DFT-r2SCAN run on I3PSc2 (space group P4/mmm, #123) (remark: doubtful: it includes the strain energy of another functional's geometry) finished: E_f = -1.14 eV per atom